Computed values

TiTa2Nb3N6 (space group P3m1) | LDA | density of states within about 0.4 eV of the Fermi energy 0.300 states/eV per atom
Nb3Pd (space group Pm-3n) | LDA | density of states within about 0.4 eV of the Fermi energy 1.093 states/eV per atom | shear modulus (VRH average) 75.24 GPa | modulus of elasticity (Hill average) 202.0 GPa | elastic modulus C11 376.8 GPa | elastic modulus C12 132.0 GPa | elastic modulus C44 53.74 GPa
Ta3W6NbMo2 (space group Immm) | r2SCAN | density of states within about 0.4 eV of the Fermi energy 0.474 states/eV per atom | highest phonon frequency at q = 0 for the cell used in the calculation 260.4 1/cm | mixing enthalpy with respect to Immm TaW2Mo and Immm TaW2Nb -5.725 meV per atom
Mg2RuGa3 (space group R-3m) | r2SCAN+rVV10 | density of states within about 0.4 eV of the Fermi energy 0.374 states/eV per atom
Zn4N (space group Pm-3m) | vdW-DF2 | density of states within about 0.4 eV of the Fermi energy 0.454 states/eV per atom
Ca3In6Bi2Sb (space group C2/m) | r2SCAN | density of states within about 0.4 eV of the Fermi energy 0.406 states/eV per atom | mixing enthalpy with respect to P4/mmm CaIn2Bi and P4/mmm CaIn2Sb 0.386 meV per atom
TiNbCuAl3 (space group R3m) | rev-vdW-DF2 | density of states within about 0.4 eV of the Fermi energy 0.674 states/eV per atom
Mg2OsRuO8 (space group P2) | r2SCAN | density of states within about 0.4 eV of the Fermi energy 0.305 states/eV per atom | spin polarisation near the Fermi level -27.21 % | highest phonon frequency at q = 0 for the cell used in the calculation 844.8 1/cm | largest single-site spin moment (m_max) 1.419 μB | mixing enthalpy with respect to P2/c MgRuO4 and P2/c MgOsO4 -59.65 meV per atom
oP10-iron tetraboride | r2SCAN | density of states within about 0.4 eV of the Fermi energy 0.337 states/eV per atom | shear modulus (VRH average) 207.6 GPa | modulus of elasticity (Hill average) 501.6 GPa | VRH Poisson's ratio 0.208 | longitudinal wave velocity of the polycrystalline aggregate 11.04 km s⁻¹ | S-wave velocity of the polycrystalline material 6.700 km s⁻¹
TaNbV3Al (space group R3m) | WC | density of states within about 0.4 eV of the Fermi energy 1.094 states/eV per atom
NaLaVO4 (space group P4/nmm) | PBEsol+SOC (remark: not the ground state) | density of states within about 0.4 eV of the Fermi energy 0.426 states/eV per atom | largest single-site spin moment (m_max) 0.750 μB | magnitude of the largest atomic orbital magnetic moment 0.043 μB
Ti6TaMoGe4 (space group C2/m) | LDA | density of states within about 0.4 eV of the Fermi energy 0.746 states/eV per atom
ruthenium (space group Cmcm) | HSEsol+SOC | density of states within about 0.4 eV of the Fermi energy 0.617 states/eV per atom
Ti4Co2AlGa5 (space group I4mm) | HSE06 | density of states within about 0.4 eV of the Fermi energy 0.461 states/eV per atom | spin polarisation near the Fermi level -21.14 % | largest single-site spin moment (m_max) 1.425 μB
Mo2ReS5Te (space group Cm) | rVV10 | density of states within about 0.4 eV of the Fermi energy 0.362 states/eV per atom | shear modulus (VRH average) 26.64 GPa | modulus of elasticity (Hill average) 67.22 GPa | VRH Poisson's ratio 0.262
CaPdCoP2 (space group F222) | HSE06 | density of states within about 0.4 eV of the Fermi energy 0.251 states/eV per atom | spin polarisation near the Fermi level -19.96 % | largest single-site spin moment (m_max) 1.853 μB